Relaxed structures from a DFT study of these cases:
- MoCl5 adsorbed on a full inhibitor layer of benzoic acid (bound by PhCOOH → C7H5O2* + ½ H2; 5.6 per nm²) on bare TiN(100)
- the reaction MoCl5 → MoCl4* + Cl* at a full inhibitor layer of benzoic acid (bound by PhCOOH → C7H5O2* + ½ H2; 5.6 per nm²) on bare TiN(100)
- the reaction [C7H5O2]* + MoCl5 → Cl* + [C7H5O2]MoCl4* at a full inhibitor layer of benzoic acid (bound by PhCOOH → C7H5O2* + ½ H2; 5.6 per nm²) on bare TiN(100)
- MoCl5 adsorbed on a full inhibitor layer of benzoic acid (bound by PhCOOH → C7H5O2* + ½ H2; 5.6 per nm²), less one molecule per cell, on bare TiN(100)
- the reaction MoCl5 → MoCl4* + Cl* at a full inhibitor layer of benzoic acid (bound by PhCOOH → C7H5O2* + ½ H2; 5.6 per nm²), less one molecule per cell, on bare TiN(100)

They can include metastable forms and reference structures, such as a clean host or a free molecule. Learned potentials proposed many of the starting structures, and made any amorphous part.

A slab (C63Cl5H45MoN80O18Ti80, net moment 2.9 μB), relaxed in r2SCAN+rVV10 with the first 80 atoms held:
292
Lattice="13.3585 0 0 0 13.3585 0 0 0 32.5" pbc="T T F"
N 0 0 6
N 6.679 0 6
Ti 4.676 0.668 6
Ti 11.355 0.668 6
N 2.672 1.336 6
N 9.351 1.336 6
Ti 0.668 2.004 6
Ti 7.347 2.004 6
N 5.343 2.672 6
N 12.023 2.672 6
Ti 3.34 3.34 6
Ti 10.019 3.34 6
N 1.336 4.008 6
N 8.015 4.008 6
Ti 6.011 4.676 6
Ti 12.691 4.676 6
N 4.008 5.343 6
N 10.687 5.343 6
Ti 2.004 6.011 6
Ti 8.683 6.011 6
N 0 6.679 6
N 6.679 6.679 6
Ti 4.676 7.347 6
Ti 11.355 7.347 6
N 2.672 8.015 6
N 9.351 8.015 6
Ti 0.668 8.683 6
Ti 7.347 8.683 6
N 5.343 9.351 6
N 12.023 9.351 6
Ti 3.34 10.019 6
Ti 10.019 10.019 6
N 1.336 10.687 6
N 8.015 10.687 6
Ti 6.011 11.355 6
Ti 12.691 11.355 6
N 4.008 12.023 6
N 10.687 12.023 6
Ti 2.004 12.691 6
Ti 8.683 12.691 6
Ti 0 0 8.112
Ti 6.679 0 8.112
N 4.676 0.668 8.112
N 11.355 0.668 8.112
Ti 2.672 1.336 8.112
Ti 9.351 1.336 8.112
N 0.668 2.004 8.112
N 7.347 2.004 8.112
Ti 5.343 2.672 8.112
Ti 12.023 2.672 8.112
N 3.34 3.34 8.112
N 10.019 3.34 8.112
Ti 1.336 4.008 8.112
Ti 8.015 4.008 8.112
N 6.011 4.676 8.112
N 12.691 4.676 8.112
Ti 4.008 5.343 8.112
Ti 10.687 5.343 8.112
N 2.004 6.011 8.112
N 8.683 6.011 8.112
Ti 0 6.679 8.112
Ti 6.679 6.679 8.112
N 4.676 7.347 8.112
N 11.355 7.347 8.112
Ti 2.672 8.015 8.112
Ti 9.351 8.015 8.112
N 0.668 8.683 8.112
N 7.347 8.683 8.112
Ti 5.343 9.351 8.112
Ti 12.023 9.351 8.112
N 3.34 10.019 8.112
N 10.019 10.019 8.112
Ti 1.336 10.687 8.112
Ti 8.015 10.687 8.112
N 6.011 11.355 8.112
N 12.691 11.355 8.112
Ti 4.008 12.023 8.112
Ti 10.687 12.023 8.112
N 2.004 12.691 8.112
N 8.683 12.691 8.112
Ti 4.669 0.662 10.218
Ti 11.351 0.666 10.23
N 2.67 1.335 10.246
Ti 0.668 2.004 10.221
Ti 7.353 2.018 10.243
Ti 3.338 3.342 10.212
N 1.338 4.006 10.246
Ti 6.016 4.675 10.219
Ti 12.695 4.67 10.231
N 4.01 5.345 10.248
Ti 2.003 6.009 10.212
Ti 8.694 5.999 10.244
N 0.001 6.68 10.244
N 6.687 6.679 10.247
Ti 11.352 7.345 10.229
Ti 4.682 7.351 10.215
Ti 0.665 8.681 10.222
Ti 7.356 8.679 10.209
Ti 3.345 10.01 10.216
Ti 10.02 10.03 10.226
N 1.332 10.679 10.236
Ti 6.003 11.364 10.223
Ti 12.68 11.354 10.227
Ti 2.003 12.682 10.208
Ti 8.674 12.695 10.229
N 6.673 0.009 10.268
N 9.348 1.341 10.267
N 5.343 2.669 10.254
N 12.019 2.669 10.261
Ti 10.015 3.349 10.252
N 8.016 4.014 10.294
N 10.693 5.34 10.285
N 2.674 8.012 10.259
N 9.355 8.014 10.255
N 5.35 9.354 10.251
N 12.02 9.352 10.266
N 8.01 10.691 10.252
N 4.003 12.017 10.262
N 10.683 12.027 10.265
N -0.001 13.354 10.261
N 2.012 12.67 12.216
N 4.635 0.647 12.277
N 11.374 0.659 12.279
N 0.674 2.007 12.264
N 7.357 2.022 12.319
N 3.349 3.336 12.3
N 5.971 4.678 12.265
N 12.711 4.656 12.277
N 1.999 6.019 12.252
N 8.714 6.017 12.345
Ti 0.026 6.711 12.345
N 4.705 7.368 12.277
N 11.36 7.352 12.259
N 0.67 8.68 12.327
N 7.367 8.67 12.267
N 3.364 9.98 12.277
N 9.996 10.056 12.285
Ti 1.315 10.641 12.327
N 5.981 11.386 12.288
N 8.64 12.673 12.273
Ti 6.633 0.002 12.394
Ti 2.672 1.339 12.363
Ti 9.325 1.348 12.384
Ti 12.034 2.644 12.354
Ti 5.332 2.668 12.366
N 10.022 3.343 12.358
Ti 1.338 4.013 12.433
Ti 4.02 5.344 12.36
Ti 10.738 5.34 12.424
Ti 6.68 6.708 12.363
Ti 2.709 8.002 12.392
Ti 9.354 8.004 12.368
Ti 5.362 9.357 12.365
Ti 11.99 9.366 12.397
Ti 8.017 10.698 12.361
N 12.684 11.353 12.355
Ti 3.965 11.999 12.398
Ti 10.693 12.044 12.405
Ti 0.034 13.329 12.391
Ti 7.985 4.056 12.462
O 0.498 0.018 14.344
O 9.353 0.896 14.299
O 2.42 1.163 14.339
O 5.394 2.328 14.334
O 3.941 5.668 14.342
O 9.604 8.216 14.347
O 1.604 10.678 14.268
O 6.35 0.298 14.426
O 6.743 6.58 14.355
O 13.182 6.799 14.352
O 2.888 7.65 14.406
O 11.574 9.288 14.418
O 5.696 9.551 14.35
O 7.688 10.593 14.351
O 3.552 11.778 14.449
O 10.51 12.344 14.431
O 7.384 4.447 14.459
O 11.303 5.565 14.462
Cl 1.415 4.115 14.666
Cl 12.216 2.237 14.812
C 1.416 0.668 14.943
C 6.657 10.141 14.937
C 2.535 11.204 14.949
C 5.814 1.312 14.969
C 7.03 5.521 15.011
C 12.224 6.292 14.993
C 3.372 6.614 14.965
C 10.521 8.842 14.97
C 9.883 13.315 14.964
Cl 9.616 3.547 15.509
H 8.204 1.522 16.247
H 0.803 9.633 16.189
C 9.725 0.047 16.427
C 1.315 0.837 16.399
C 5.664 1.369 16.442
H 5.407 3.486 16.417
Mo 11.697 3.938 16.446
H 3.43 4.358 16.423
C 3.276 6.489 16.437
H 5.885 7.487 16.405
H 8.464 7.968 16.446
C 10.34 9 16.428
C 6.563 10.309 16.397
C 2.326 11.119 16.41
C 6.953 5.634 16.499
C 12.135 6.463 16.451
H 4.61 9.482 16.457
H 12.823 13.145 16.502
H 3.115 1.974 16.558
H 10.028 5.924 16.583
H 0.742 7.279 16.647
H 8.491 11.213 16.607
H 2.944 8.573 16.74
H 12.189 10.028 16.705
H 5.94 12.638 16.766
C 8.784 0.935 16.937
H 7.991 3.813 16.946
C 1.343 10.255 16.892
H 11.198 11.936 16.895
H 3.782 12.587 16.903
C 5.459 2.608 17.043
C 3.346 5.238 17.043
C 0.22 0.303 17.076
C 2.294 1.534 17.102
C 10.951 6.064 17.133
C 6.318 6.745 17.061
C 9.219 8.453 17.051
C 5.41 9.893 17.051
C 7.602 10.884 17.122
C 5.747 0.231 17.235
C 13.215 6.967 17.18
C 3.071 7.619 17.225
C 11.319 9.619 17.2
C 3.042 11.91 17.295
C 10.485 12.635 17.302
C 7.525 4.692 17.355
Cl 0.407 4.02 17.584
C 8.62 1.074 18.303
C 1.106 10.175 18.253
C 0.11 0.458 18.445
C 5.356 2.707 18.421
Cl 11.013 2.898 18.422
C 3.219 5.133 18.419
C 6.24 6.883 18.437
C 9.089 8.521 18.426
C 5.309 10.008 18.426
C 2.188 1.657 18.477
C 10.947 6.047 18.529
C 7.497 10.995 18.499
C 5.587 0.329 18.61
C 13.165 6.965 18.561
C 3.002 7.512 18.602
H 0.381 9.466 18.622
C 11.172 9.699 18.575
H 7.91 1.795 18.682
C 7.52 4.879 18.73
C 2.779 11.853 18.654
C 10.309 12.769 18.669
H 5.247 3.679 18.876
H 3.177 4.157 18.876
H 5.72 7.73 18.857
H 8.217 8.096 18.898
H 4.41 9.686 18.928
H 12.602 0.077 18.963
H 2.948 2.187 19.03
H 10.051 5.723 19.04
C 1.099 1.129 19.149
H 0.661 7.31 19.122
C 1.814 10.982 19.137
H 8.314 11.419 19.059
C 9.383 0.315 19.174
C 5.401 1.565 19.207
C 3.081 6.263 19.205
C 12.056 6.469 19.24
H 2.833 8.396 19.204
C 10.06 9.146 19.191
H 11.93 10.193 19.169
C 6.363 10.54 19.154
H 5.645 12.798 19.216
C 6.855 5.963 19.278
H 3.325 12.497 19.33
H 8.009 4.145 19.361
H 10.89 12.163 19.351
H 9.269 0.433 20.246
H 1.007 1.258 20.221
H 6.294 10.615 20.234
H 1.609 10.933 20.201
H 5.303 1.641 20.285
H 2.987 6.169 20.282
H 12.052 6.431 20.323
H 9.951 9.202 20.269
H 6.815 6.1 20.354
